Simulation summary

orthorhombic RhGe (0 0 1) surface (space group Pnma); DFT (r2SCAN); surface energy per unit area 1.65 J m⁻²
monoclinic (CO2)2(SO3) (space group C2), (1 0 3) surface; r2SCAN+rVV10; surface energy per unit area 0.10 J m⁻²
LiCa2ZnN (space group P4/mmm), (211) surface; DFT (r2SCAN); surface energy per unit area 0.53 J m⁻²
triclinic PbLa7GaAl7O24 (1 -1 0) surface (space group P1); DFT (r2SCAN); surface energy per unit area 1.46 J m⁻²
monoclinic Ti4F15 (1 0 -1) surface (space group P2_1); r2SCAN+U+rVV10; surface energy per unit area 0.19 J m⁻²
orthorhombic Nd3Ni2In2Sn5 (1 0 0) surface (space group Cmmm), treated as non-magnetic; DFT (r2SCAN); surface energy per unit area 0.89 J m⁻²
BeTe (space group F-43m), (110) surface; r2SCAN+rVV10; surface energy per unit area 0.59 J m⁻²
orthorhombic FeGa (1 0 2) surface (space group Pnma); DFT (r2SCAN); surface energy per unit area 1.19 J m⁻²
cubic YPdCu4 (3 1 1) surface (space group F-43m); DFT (r2SCAN); surface energy per unit area 1.54 J m⁻²
orthorhombic PbIn16Se7S16 (1 1 1) surface (space group Cmm2); DFT (r2SCAN); surface energy per unit area 0.33 J m⁻²
triclinic Co9Ga8Sb2 (1 2 -2) surface (space group P-1); DFT (r2SCAN); surface energy per unit area 1.12 J m⁻²
monoclinic Ni9Co2O12 (0 2 1) surface (space group C2/m); r2SCAN+U; surface energy per unit area 1.81 J m⁻²
Tc2MnPd3 (space group P-62m), (11-20) surface; DFT (r2SCAN); surface energy per unit area 1.87 J m⁻²
cubic Pd3AuN (1 1 1) surface (space group Pm-3m); DFT (r2SCAN); surface energy per unit area 1.37 J m⁻²
(COS)(CO2)7 (space group R3), (12-32) surface; r2SCAN+rVV10; surface energy per unit area 0.11 J m⁻²
rhombohedral KTiO2 (0001) surface (space group R-3m); DFT (r2SCAN); surface energy per unit area 0.37 J m⁻²
rhombohedral Pb3Ge2Se6 (01-12) surface (space group R-3c); DFT (r2SCAN); surface energy per unit area 0.14 J m⁻²
monoclinic Na2Fe3O6 (1 3 1) surface (space group C2/m); r2SCAN+U+rVV10; surface energy per unit area 0.80 J m⁻²
tetragonal LuAuAl2 (1 0 0) surface (space group P4/mmm); DFT (PBEsol); surface energy per unit area 1.30 J m⁻²
trigonal AgPb4V3O12 (2-1-11) surface (space group P-3); DFT (r2SCAN); surface energy per unit area 0.39 J m⁻²
tetragonal NaPt2Al (0 0 1) surface (space group P4/mmm); r2SCAN+rVV10; surface energy per unit area 0.78 J m⁻²
orthorhombic ZnSiN2 (space group Pna21), (210) surface; r2SCAN+rVV10 (remark: may be polar); surface energy per unit area 2.56 J m⁻²
orthorhombic Zr2Ni5Rh (1 0 4) surface (space group Amm2); DFT (r2SCAN); surface energy per unit area 2.34 J m⁻²
orthorhombic SmScS3 (1 2 1) surface (space group Pnma); DFT (r2SCAN); surface energy per unit area 0.75 J m⁻²